First-principles data

When Ga on a lattice site (Ga_C) in diamond (C) (charge +1, spin 1, about C3v symmetry, nucleus: C with 4 C at 1.49 to 1.56 Å, 1.49 Å from the atom with the most spin, mean of 3 alike) is calculated with HSE06 (remark: probably depends on the cell's size), the principal ¹³C hyperfine value (smallest in size) is -2.81 MHz, the principal ¹³C hyperfine value (middle in size) is -6.34 MHz, the principal ¹³C hyperfine value (largest in size) is -6.40 MHz and the core-polarization part of the isotropic ¹³C hyperfine coupling is -0.67 MHz.

When rock salt Zn0.67Mg0.33O with S on 8.33% of the anion sites (stress-free, one quasi-random Zn32Mg16O44S4 cell) is calculated with r2SCAN+rVV10, the effective coordination number of S is 5.9 and the mean bond length of S is 2.339 Å.

When a near-interface Si vacancy, HfO2/SiO2 on (110) Si (6.5 Å into the Si from interface 1, the upper (110) face of Si against SiO2, at a site bonded to 4 Si) is calculated with HSE06 (remark: one site in one model), the net spin moment (charge state +2) is 0.00 μB and the shortest distance across the vacancy, Si-Si (charge state +2) is 2.78 Å.

We ran r2SCAN on substitutional P on the C site at a pure-edge threading dislocation (b = a) in SiC [P6_3mc] (4H polytype, Burgers vector 1/3⟨11-20⟩, line along [0001], glide plane (1-100), lowest core structure found, one defect per 10.1 Å of line) and found that its distance from P to its nearest atom (in the bulk, charge +1) is 2.15 Å and its Löwdin charge of P (in the bulk, charge +1) is -0.11 e.

We ran r2SCAN with HSE06 band edges on Sr replacing Al (Sr_Al) in InAl3As4 [P-43m] (an ordered alloy, with the pure elements as reservoirs) (remark: not converged with the cell's size; not checked against measurements) and found that its formation energy with Fermi level in mid gap is 0.72 eV and its most stable charge with Fermi level in mid gap is -1 e.

We ran PBEsol (partly with r2SCAN force constants) + T-matrix on P replacing Zn (P_Zn) in B4 ZnO (charge +3) (remark: not checked against measurements; the defect's scattering is probably a little low; a charged defect's resonance can depend on the cell's size) and found that its lowest resonant phonon-scattering frequency (sharp or broad, from the scattering phase shifts) is 2.0 THz.

We ran r2SCAN+rVV10//rev-vdW-DF2 on hydrogen transfer from adsorbed CHCHCCHCH to the Si-terminated HfSi(210) surface (b < c < a setting) to form adsorbed CHCHCCHC (remark: the same calculation in rev-vdW-DF2 missed its lab check) and found that its activation barrier from the adsorbed reactant is 1.02 eV.

We ran HSE06 on r2SCAN geometries on a Ga atom (bonded to 4 O at 1.81 to 1.86 Å) in non-crystalline In-Ga oxide of metal composition In:Ga = 2:1 (defect-free, quenched sample 5) (remark: such values missed their lab check; a learned potential made the glass) and found that its quadrupole coupling C_Q of ⁷¹Ga is 18.6 MHz.

We ran PBEsol on HSE06 geometries on the Na-B pair (Na_i–B_Si) in α-quartz SiO2 [P3_221] (charge -1, spin 1/2, about C1 symmetry, nucleus: O with 2 Si at 1.60 to 1.72 Å and 1 Na at 2.16 Å, 1.72 Å from the atom with the most spin) (remark: this charge is never the stable one) and found that its isotropic ¹⁷O hyperfine coupling a is -24.0 MHz, its axial ¹⁷O hyperfine coupling b (A∥ = a + 2b) is -1.14 MHz, its quadrupole coupling eQVzz/h of ¹⁷O is -5.40 MHz and its net spin on the atom (in its Voronoi cell) is 0.013 electrons.

We ran rev-vdW-DF2 on the Ir(CH2CHCH2)(CO)3 + O → Ir(CH2CHCH2)(CO)2 + CO2 reaction with all species adsorbed on Ir(100) (remark: this method missed its lab check; only an estimate, as no saddle converged) and found that its activation barrier from the separately adsorbed reactants is 1.25 eV.

When the etch reaction ZnF2(s) + 2 Hdmae(g) → Zn(dmae)2(g) + 2 HF(g) (dmae = 2-dimethylaminoethoxide) of ZnF2 (bulk) [P42/mnm] is calculated with RPBE//r2SCAN+rVV10 (remark: only r2SCAN+rVV10 has a lab check's verdict), the overall reaction energy per atom removed is 1.60 eV.

When a Zn atom (bonded to 5 O; to 3 O without the defect; 2.59 Å from the defect) at interstitial H (charge +1; as a hydroxyl; nearest metals Zn at 2.4 Å, Ga at 2.4 Å, Ga at 2.6 Å, Zn at 2.6 Å and Ga at 2.8 Å) in amorphous Ga-Zn oxide (Ga:Zn = 2:1) is calculated with r2SCAN (remark: such values missed their lab check; a learned potential made the glass; includes a lasting rearrangement of the glass), the quadrupole coupling C_Q of ⁶⁷Zn is 27.6 MHz and the field-gradient asymmetry η is 0.26.

When a surface Si atom (bonded to 3 N, and to O of the adsorbate; 1.7 Å below the adsorbate-free surface's top heavy atom) beside reacted O3 (split into O (on N) and O2 (on Si)) on amorphous Si3N4 terminated with 4.3 F and 4.3 NH per nm² (coverage 0.86 per nm²) is calculated with r2SCAN on r2SCAN+rVV10 geometries (remark: one small patch, and a learned potential made the glass; the surface is metastable, as it has a lower form; other products may be lower), the Bader charge of Si (ground state) is 3.08 e and the Bader charge of Si (with the core hole, counting its charge) is 3.01 e.

When Ga diffusion via vacancies in Hf [P6_3/mmc] (on Hf's site, paired with a vacancy of Hf) is calculated with optB86b-vdW on r2SCAN geometries (remark: not checked against measurements), the migration barrier (within the (001) plane) is 0.80 eV, the upper bound on the migration barrier (in all three dimensions) is 0.90 eV, the top of the highest hop in which the guest moves (above the lowest guest-vacancy pair) is 0.74 eV and the solute-vacancy binding energy (positive if they attract) is 0.04 eV.

We ran HSE06 on Nb on Hf's site next to Sr on Hf's site in monoclinic HfO2 [P21/c] (in its lowest form at each charge) (remark: the pair may not be bound; the supercell may bias an open shell's anisotropy; not checked against measurements) and found that its slope of the formation energy with tensile biaxial strain in the (001) plane (charge -3, Fermi level at the valence band top) is -387 meV/% and its slope of the formation energy with tensile strain under uniaxial stress along [100] (charge -3, Fermi level at the valence band top) is -209 meV/%.

We ran r2SCAN+rVV10 on octafluorocyclobutane adsorbed on fluorinated rutile SnO2(110), with 4.7 terminal F and 4.7 bridging F per nm² (coverage 0.78 per nm², intact) (remark: not checked against measurements; depends on the slab's thickness) and found that its adsorption energy (negative if bound) is -0.51 eV.